Compound & System & Method & Remark & d$_{short}$(Mo-C) of the reacting pairs at the TS [Å] & Longer reacting Mo–C bond distance at the saddle point [Å] & Reacting Mo–Mo distance in the transition state [Å] \\
\hline
clean molybdenum (110) surface & reaction Mo(CO)6 → Mo(CO)5* + CO* at a full inhibitor layer of hexanethiol (bound by HexSH → C6H13* + S* + ½ H2; 2.6 per nm²), cell footprint 1.54 nm² & r2SCAN+rVV10 & other bonds change too; the inhibitors move aside, over an unknown barrier & 1.95 & 2.69 & 2.86 \\